Simulation summary

Crystal; Space group; Functional; Remark; Enthalpy of formation [eV atom⁻¹]
Cd5MgS3Se3; P3m1; PBEsol+D3(BJ); doubtful: it includes the strain energy of another functional's geometry; -0.68
MoPt4S6Se4; P3m1; DFT-LDA; doubtful: it includes the strain energy of another functional's geometry; -0.52
In2GeS; Pmn2_1; DFT-LDA; -; -0.22
Co3FeNi4; Cm; HSE; doubtful: it includes the strain energy of another functional's geometry; -0.11
SrGaAlSe4; P4/nbm; SG4; -; -1.11
NiFe8Pt3; P2/m; HSE; -; -0.37
Li2Ba7Sn2P12O40; P-1; DFT-LDA; doubtful: it includes the strain energy of another functional's geometry; -2.84
Cu3AsS3Se; Ama2; HSE; doubtful: it includes the strain energy of another functional's geometry; -0.26
BaIrGe; P4/nmm; SOGGA; doubtful: it relaxed to a cell whose proportions differ from the given one's by over 8%; -0.60
Ag12Sn2BiP; I4/mmm; r²SCAN; -; 0.10
SbBPAs; R3m; r²SCAN; -; 0.01
HgGeTe; C2/m; TM; doubtful: it includes the strain energy of another functional's geometry; 0.09